DFT results

HSE run on Ta2Mo3S10, neutral point defect V_{S} (site 1 of 5) in a sheet, supercell size: 30 atoms finished: calculated largest gap near EF = 0.365 eV, calculated energy separation between the highest filled and lowest empty states = 0.000 eV